Calculated properties

W_Ga-H complex near the a-HfO2/a-InGaZnO4 interface (in the amorphous InGaZnO4, 1.4 Å away from interface 1) was studied in HISS (remark: one site in one model; one charge is only metastable; the glass itself may hold the carrier; includes a wider rearrangement of the stack; not checked against measurements), where its trap energy ET − EV for the +2/+1 transition, with respect to the a-InGaZnO4 valence band equals 4.35 eV and its trap energy ET − EV for the +2/0 transition, with respect to the a-InGaZnO4 valence band equals 4.21 eV.
the aqueous cleavage of the Si-N bond of Si(NH2)3-NH2 (a cluster model of silicon nitride) by HF (6 further explicit waters, etchant at 1 mol/L, associative path) was studied in ωB97M-V/SMD//B3LYP-D4 (remark: this method missed its lab check), where its Gibbs free energy of the reactant complex relative to the separated reactants at 25 °C equals -13.0 kJ mol⁻¹, its first transition-state free energy referenced to the reactants at infinite separation (silicon–fluorine bond formation, 25 °C) equals 12.0 kJ mol⁻¹, its relative Gibbs energy of the intermediate adduct (25 °C, separated reactants taken as zero) equals -47.6 kJ mol⁻¹, its free energy of the second transition state (Si–N bond breaking) relative to the isolated reactants at 25 °C equals -28.2 kJ mol⁻¹ and its relative free energy of the product complex (PC) at 25 °C, with the sum of the isolated reactants set to zero equals -97.2 kJ mol⁻¹.
Within r²SCAN, a complex of an O-site vacancy and a Ca dopant on a Ga site (V_O–Ca_Ga) in β-Ga2O3 (Ga site: 4-fold O coordination, mean distance 1.84 Å, O site: 3-fold Ga coordination, mean distance 1.91 Å, net moment 2 μB (q = +3) and 1 μB (q = +2)) (remark: one charge would lose its carrier to a band; such energies were too low in their lab check) is found to have a vertical transition energy for radiative electron capture, initial charge state +3 of 2.61 eV.
gaseous [CuBr]2 (name: copper monobromide dimer) was studied in G0W0@ωB97X-D3(BJ)//ωB97X-D3(BJ) (remark: not checked against measurements), where its ionisation energy of occupied level 13, counted from the highest, degenerate levels grouped equals 12.9 eV and its ionisation energy of occupied level 14, counted from the highest, degenerate levels grouped equals 23.5 eV.
A Zn atom (bonded to 4 O; to 5 O without the defect; 2.27 Å from the defect) at an O vacancy holding one H (charge +1; as H on metal; the missing O was bonded to 1 Ga and 3 Zn; nearest metals Zn at 1.7 Å, Zn at 2.3 Å, Zn at 2.5 Å, Zn at 2.6 Å and Ga at 3.3 Å) in a-GaZnO (Ga:Zn = 1:2) was studied in HSE06 on r2SCAN geometries (remark: such values missed their lab check; a learned potential made the glass; includes a lasting rearrangement of the glass), where its ⁶⁷Zn quadrupole coupling C_Q (eQV_zz/h) equals 17.0 MHz.
Within RPBE-D3//r2SCAN+rVV10, trisilylamine adsorbed on chlorinated rutile TiO2(110), with 2.6 terminal Cl and 2.6 bridging Cl per nm² (coverage 0.87 × 10¹⁴ cm⁻², molecular state) (remark: not checked against measurements; depends on the slab's thickness; at best metastable, as a reacted form is lower in r2SCAN+rVV10) is found to have a binding energy to the surface (negative if bound) of -0.84 eV.
Within PBEsol ΔSCF on r2SCAN+rVV10 geometries, a surface O atom (bonded to Hf, and to Si of the adsorbate; accepting an H bond from O; level with the adsorbate-free surface's top heavy atom) beside the adsorbed product of the step O-H* + SiH3(NSi2H6) → O-SiH3* + disilazane on hydroxylated monoclinic HfO2(-111), with 2.3 terminal OH and 2.3 bridging OH per nm² (coverage 0.76 per nm²) (remark: its lab check passed, but had no case like this; the product may have lower forms) is found to have an EB(O 1s) (adsorbate-free surface E_vac = 0, calibrated to one experimental line) of 535.46 eV and an O 1s core-level shift with respect to the substrate line of 0.11 eV.
Within ωB97X-D3(BJ), the gas-phase oxidative addition Pt(CH2CHCH2)2 + CH4 → PtH(CH2CHCH2)2(CH3) (remark: a species has a lower, rearranged form) is found to have a S(products) − S(reactants) at 298 K and 1 bar of -134.4 J/(mol K) and a zero-point vibrational energy contribution to the heat of reaction of 6.3 kJ mol⁻¹.
Within LAK on r2SCAN geometries, an H atom (neighbours Zn at 1.73 Å (which has 3 O), Ga at 1.81 Å (3 O); nearest O at 2.55 and 2.77 Å) at an O vacancy holding one H (charge 0; as H on metal; the missing O was bonded to 2 Ga and 1 Zn; nearest metals Ga at 1.6 Å, Ga at 1.9 Å, Zn at 2.3 Å, Ga at 3.0 Å and Ga at 3.3 Å) in amorphous Ga-Zn oxide (Ga:Zn = 5:1) (remark: a learned potential made the glass; this form is never the stable one in HSE06) is found to have a s-like net spin within the atom's PAW radius of 0.065 electrons.
Within r2SCAN+rVV10 on r2SCAN geometries, an extra Ta atom in organosilicate glass (SiCOH) with CH2 as a quarter of its bridges (charge 0, mean over cells' lowest sites) (remark: not checked against measurements; the glass is a bond-switching model) is found to have a solution energy relative to bulk Ta of 3.76 eV and an incorporation energy relative to an isolated Ta atom of -4.55 eV.
fluorine loss from adsorbed SiF2 (SiF2* → SiF* + F*) on the Si/Ti-terminated C54-TiSi2(131) slab with bulk axes a < b < c was studied in harmonic transition-state theory on rev-vdW-DF2 (remark: this method missed its lab check on barriers), where its 200 °C forward rate constant, log10(k/s⁻¹) equals 12.3, its 300 °C forward rate constant, log10(k/s⁻¹) equals 12.4, its 400 °C forward rate constant, log10(k/s⁻¹) equals 12.4, its lg(k_rev/s⁻¹) at 300 °C, site-normalised, unit coverages equals 8.8 and its log10 γ at 300 °C, γ = reaction probability per gas-surface collision equals 0.0.
Within HSE06 on r2SCAN geometries, an In atom (bonded to 5 O; 3.55 Å from the defect) at an O vacancy holding one H (charge +1; as H on metal; the missing O was bonded to 3 In and 1 Ga; nearest metals Ga at 1.9 Å, In at 2.3 Å, In at 2.5 Å, In at 2.8 Å and In at 3.5 Å) in a-In–Ga–Zn–O with cation ratio In:Ga:Zn = 10:1:1 (remark: such values missed their lab check, which had only other elements; a learned potential made the glass) is found to have a ¹¹⁵In C_Q of -373 MHz.
the gas-phase dissociative electron attachment e⁻ + AsH(OiPr)2 → AsH(OiPr) + OiPr⁻ was studied in CCSD(T)//ωB97X-D3(BJ) (remark: not checked against measurements), where its thermodynamic threshold (T = 0 K) equals 1.45 eV.
Within r2SCAN with a full core hole, an O atom (neighbours Zn at 2.01 Å (which has 4 O), Zn at 2.04 Å (5 O), In at 2.16 Å (6 O), In at 2.17 Å (5 O)) in a-InZnO (In:Zn = 1:2) (quenched structure 6, no defects, broadening of 1 eV, energy axis shifted so the ZnO peak matches experiment) (remark: such values missed their lab check; a learned potential made the glass) is found to have an O K-edge absorption onset at a cross section of 0.25 Mb of 531.77 eV, a center of mass of the O K-edge XAS spectrum between 528 and 548 eV of 538.42 eV, an O K-edge XAS peak position (1st of 2 peaks) of 533.7 eV and an O K-edge photoabsorption peak location (no. 2 of 2) of 537.5 eV.
Within ωB97M-V/SMD//B3LYP-D4 with 12 explicit outer waters and a learned potential's vibrations, the aqueous conversion of [Pb(HO2)3]⁻ (trigonal pyramidal, singlet, ligand bound by 3 O, protonated at O ×3) to [Pb(HO2)3(H2O)]⁻ (seesaw, singlet, ligand bound by 3 O, protonated at O ×3) (balanced by liquid water; ligand, in any protonation state: peroxide) (remark: not checked against measurements; unsure by about 10 kJ/mol) is found to have a ΔG° at 25 °C of 5.0 kJ mol⁻¹.
Within HISS, In_Si defect near the interface between amorphous SiO2 and the amorphous InGaZnO4 beneath it (0.3 Å from interface 2 in a-SiO2, coordinated by 4 O) (remark: one site in one model; involves a charge at which the stack's own anions bond to each other; the same calculation in HSE06 missed its lab check) is found to have a trap energy ET − EV for the +1/0 transition, with respect to the a-InGaZnO4 valence band of 0.89 eV.
Within LAK on r2SCAN geometries, a Ga atom (bonded to 4 O; to 5 O without the defect; 2.78 Å from the defect) at interstitial H (charge -1; as a hydroxyl; nearest metals Ga at 2.6 Å, In at 2.7 Å, Ga at 2.8 Å, Ga at 2.9 Å and Ga at 3.2 Å) in a-InGaO (In:Ga = 1:5) (remark: such values missed their lab check; a learned potential made the glass; metals trap two of the electrons, and in HSE06 such forms are almost never as stable as charge +1; includes a lasting rearrangement of the glass) is found to have a C_Q (e²qQ/h) of ⁷¹Ga of 26.3 MHz.
A gain peak (mostly the Si-O stretch of O bonded to Hf and Si) in the infrared difference spectrum (after less before, reacting groups only, field normal to the surface, 20 cm-1 line width) of the step O-H* + Hf(OEt)4 → O-Hf(OEt)3* + EtOH on alpha-cristobalite SiO2 (101) surface carrying 4.9 × 10¹⁴ single silanols/cm² (1.6 nm² per periodic cell) was studied in r2SCAN+rVV10 (remark: such values missed their lab check in r2SCAN+rVV10; the product may have lower forms), where its ω_harm equals 1062 1/cm.
water-solvated YCl2(H2O)-OY(OH)2(H2O) (prior to attack on the bond marked by the dash) was studied in ωB97M-V/SMD//B3LYP-D4, where its Y(central)–O(leaving) Wiberg index equals 0.54, its IAO atomic charge at the Y centre equals 1.39 e, its leaving-oxygen IAO charge equals -0.82 e, its E(HOMO) equals -10.327 eV and its ε_LUMO (orbital may be diffuse) equals 0.377 eV.
Measurements on GaP (F-43m) find a defect level above the valence band of 1 eV (for Ti, donor). Within HISS, Ti on Ga's site in zinc-blende GaP (space group F-43m) (net spin 0 μB at charge +1 and 1 μB at charge 0) (remark: this method missed its lab check) is found to have a (+/0) thermodynamic transition level above the valence band edge of 0.41 eV and a (+/0) thermodynamic transition level below the conduction band edge of 2.14 eV.
Within r2SCAN ΔSCF on r2SCAN+rVV10 geometries, a surface In atom (bonded to 6 O; 1.7 Å below the adsorbate-free surface's top heavy atom) beside reacted HCl (split into Cl (on In) and H (on O)) on hydroxylated bixbyite In2O3(111), with 3.4 bridging OH per nm² (coverage 0.56 per nm²) (remark: its lab check passed, but had no case like this; other products may be lower) is found to have an In 3d5/2 core-level shift with respect to the substrate line of 0.39 eV, an initial-state contribution to the In 3d5/2 core-level shift relative to the substrate peak of 0.28 eV and a core-hole screening contribution to the In 3d5/2 BE shift relative to the substrate signal of 0.11 eV.
Within HSE06 ΔSCF on r2SCAN geometries, a complex of the Be interstitial and a Ca dopant on a Ga site (Be_i–Ca_Ga) in gallium nitride (GaN) (charge +1, atom: Ca with 4 N at 2.22 to 2.29 Å, part of the defect) (remark: such values missed their lab check, which had only other elements) is found to have a Ca 2p core-level binding energy shift relative to substitutional Ca on the Ga site in charge state -1 of 1.12 eV.
Within r2SCAN+rVV10, an orthorhombic (Pca2_1) Hf0.5Zr0.5O2(001) ferroelectric capacitor with Ti-terminated TiN(111) electrodes at zero bias (8 cation planes thick, ordered alloy, rock-salt TiN strained to fit the film, single domain, polarization counted from cubic fluorite, with Ge in place of all the outermost cations at its top interface, polarized away from the top interface, at the interface that the polarization points toward) (remark: not checked against measurements; an interface reacted; the film became distorted at an interface; the film reconstructed here) is found to have an interfacial O–Ti contact density (O in the film, Ti in the electrode) of 22.7 per nm², a length of the shortest contact between oxygen in the film and titanium in the electrode of 2.08 angstrom, an average O(film)–Ti(electrode) contact distance of 2.18 angstrom, an interfacial Hf–Ti contact density (Hf in the film, Ti in the electrode) of 12.6 per nm², a length of the shortest contact between hafnium in the film and titanium in the electrode of 2.88 angstrom and an average Hf(film)–Ti(electrode) contact distance of 3.29 angstrom.
the aqueous cleavage of the Si-Si bond of SiH2(SiH3)-SiH3 (a cluster model of silicon) by F⁻ (6 further explicit waters, etchant at 1 mol/L, associative path) was studied in ωB97M-V/C-PCM//B3LYP-D4 (remark: this method missed its lab check), where its Gibbs energy of activation at 25 °C taken as the largest increase from the reactants or any preceding minimum equals 97.1 kJ mol⁻¹ and its log10 of the Eyring rate constant per bond (s⁻¹) at 25 °C and 1 M etchant equals -4.2.
Within rev-vdW-DF2, an ordered monolayer of the carboxylic acid C7H6O2 (R-COOH → RCOO* + ½ H2, R = phenyl) on bare Re(0001) (remark: not checked against measurements; a small difference, which magnifies errors; at one density or more, a ring has leant over, and binds through its carbons) is found to have a differential reaction energy per molecule from 3.81 to 4.36 molecules/nm² (negative = favorable) of -0.7 eV and a differential reaction energy per molecule from 4.36 to 5.08 molecules/nm² (negative = favorable) of -2.1 eV.
a 3-atom Ta cluster on bare β-Si3N4(0001) (unreacted with the surface) was studied in GGA-PBEsol (remark: the same calculation in r2SCAN+rVV10 missed its lab check; rests on an intact structure that is metastable against reacting with the surface; the surface is metastable, as it has a lower form), where its E(heaped or upright) − E(flat-lying) equals 4.08 eV.
Ru self-diffusion along the coincidence interface of Ru(0001) with N-terminated TiN(111) (periodic interface cell with 16:13 surface cells, 13.9° between the lattices, TiN strain 0.3% × 0.3%) was studied in r²SCAN (remark: this method missed its lab check; an idealized interface), where its Q = E_f + Em along [2-1-10] (E_f = 0 if no defect must form) equals 2.91 eV, its Q = E_f + Em along [01-10] (E_f = 0 if no defect must form) equals 2.91 eV and its activation energy in the easiest direction minus the bulk value equals -2.36 eV.
Within HSE06 on r2SCAN geometries, a Ga atom (bonded to 4 O; 1.98 Å from the defect) at an O vacancy (charge +2; the missing O was bonded to 2 Ga and 1 Zn; nearest metals Ga at 2.0 Å, Zn at 2.1 Å, Zn at 2.7 Å, Ga at 3.2 Å and Ga at 3.2 Å) in a-In–Ga–Zn–O with cation ratio In:Ga:Zn = 2:3:1 (remark: such values missed their lab check; a learned potential made the glass; includes a lasting rearrangement of the glass; the sign means little, as η is near 1) is found to have a C_Q (e²qQ/h) of ⁷¹Ga of -18.4 MHz.
Within RPBE, diffusion of the pair of substitutional Ti and a vacancy on Al sites along the Σ5 (210)[001] symmetric tilt grain boundary in L12 Al3Sc (remark: not checked against measurements; not relaxed in its magnetic state) is found to have an Em along [001] of 0.83 eV, an Em along [1-20] of 1.23 eV, a minimum migration barrier over directions, relative to the bulk value of -0.19 eV and a migration barrier in the easiest direction minus the bulk's, plus the segregation energy of -1.27 eV.
Within HSE06 ΔSCF on r2SCAN+rVV10 geometries, a surface Al atom (bonded to 3 N, and to C of the adsorbate; 1.7 Å below the adsorbate-free surface's top heavy atom; Al-N 1.88 Å, Al-adsorbate C 2.13 Å) beside intact adsorbed GaMe3 on AlN(0001) with a 3:4 ratio of adsorbed F to top-layer Al (at a coverage of 1.00/nm²) (remark: its lab check passed, but had no case like this; the slab has an unscreened polarization field; the slab's own field lowers the top's lines by roughly 0.55 eV against the substrate's; its calibration, in a metal, may not carry over; at best metastable, as a reacted form is lower; a bond of the surface opens) is found to have an EB(Al 2p3/2) (adsorbate-free surface E_vac = 0, calibrated to one experimental line) of 80.43 eV.
An Os dopant on an Al site (Os_Al) in α-Al2O3 (charge 0, spin 1/2, about C3 symmetry, nucleus: O with 3 Al at 1.84 to 2.03 Å and 1 Os at 2.04 Å, 2.04 Å from the atom with the most spin, mean of 3 alike) was studied in DD-PBE0 on HSE06 geometries, where its Fermi contact hyperfine coupling a_iso of ¹⁷O equals -1.93 MHz, its ¹⁷O dipolar hyperfine coupling T (A∥ = a_iso + 2T) equals -4.48 MHz, its electric quadrupole interaction constant eQV_zz/h of O-17 equals 3.06 MHz and its atomic spin population (Voronoi partitioning) equals 0.028 electrons.
Within rev-vdW-DF2 with HSE06 band edges, the Co interstitial (Co_i) in Al2MgO4 spinel (space group Fd-3m) (each chemical potential set to the energy per atom of the pure element) (remark: a lower state may be missing; not checked against measurements) is found to have a midgap formation energy of 5.57 eV and a stable charge state q at midgap EF of 2 e.